formula, space group, system, theory, remark, on-site force constant of Co (in any direction) [eV/Å²]
diamond cubic silicon, Fd-3m, "Co_Si, defect charge of +1", HSE06 hybrid DFT, "from a small supercell, whose images affect the defect strongly", 12.7